Compound, Symmetry, Case, Functional, Remark, Result, experiment
ordered CoPt4Zn0.5Cd0.5, I4/mmm, 10 GPa, DFT (r2SCAN), -, average volume per atom 14 A^3/atom, -
In3AlP3Sb, R3m, -, DFT (PBEsol), -, average volume per atom 26 A^3/atom, -
BaLaNiO4, I4mm, -, DFT (r2SCAN), -, crystallographic density Dx 6.902 g/cm^3; mean NN distance 2.124 Å; lattice constant a 3.917 Å; c lattice constant 12.51 Å; average Ni-site bond length (5 nearest neighbors) 1.954 Å, -
Zn3Ga2Se6, R3, +1% uniaxial strain along [0001], DFT (r2SCAN), -, average volume per atom 24 A^3/atom, -
La2Zn3NiAl2, P3m1, -, DFT (PBEsol), -, bulk resistivity at room temperature 58 μΩ·cm, -
LaPt2As2, I4/mmm, -, hybrid DFT (HSE06), -, density of states within about 0.2 eV of the Fermi energy 0.380 states/eV per atom, -
Sr6Bi3IBr2, C2/m, -, HISS, -, bulk modulus K 22 GPa, -
SrGa2Bi, P4/mmm, -, DFT (PBEsol), -, density of states within about 0.2 eV of the Fermi energy 0.501 states/eV per atom; G_Hill 22.41 GPa; Young's modulus E in the Hill approximation 57.02 GPa; C11 69.19 GPa; C12 37.49 GPa; C13 25.75 GPa, -
BaMg2S3, Immm, -, hybrid DFT (HSE06), -, average volume per atom 23 A^3/atom, -
PtO2, P63mc, -1% biaxial strain in the (0001) plane, r²SCAN+D3(BJ), without LO-TO splitting, highest optical phonon frequency at Γ 611 cm^-1, "unstrained PtO2 (α, P-3m1): highest zone-centre phonon = 560 cm⁻¹ (Eg, highest of Raman-active modes only, Raman scattering)"
NiSnF6, R-3, -3% axial strain in the [0001] direction, DFT (LDA), -, magnetization M 0.2 μ_B/atom, -
aluminium telluride (Al2Te3), Cc, 0.5 GPa, DFT (r2SCAN), -, largest Al–ligand distance in the first coordination shell 2.679 Å; ΔV/V -1.753 %, -